Task: estimate the GGA-PBEsol result for zinc-blende SiGe (space group F-43m).
Answer: ΔE relative to I-4m2 -197.4 meV/atom

Task: estimate the r²SCAN result for SnGe (space group P6<sub>3</sub>mc) (remark: doubtful: it includes the strain energy of another functional's geometry).
Answer: ΔE relative to I-4m2 -220.0 meV/atom

Task: estimate the GGA-PBE result for SiPb (space group F-43m) (remark: doubtful: it includes the strain energy of another functional's geometry).
Answer: ΔE relative to I-4m2 -115.7 meV/atom

Q: What does rev-vdW-DF2 give for GeSb2Se4 (space group R3m)?
A: The ΔE relative to I-4m2 is -83.44 meV/atom.

Task: estimate the PET-MAD-S 1.6 (machine-learned potential) result for SiIn (space group P6<sub>3</sub>mc).
Answer: ΔE relative to I-4m2 27.14 meV/atom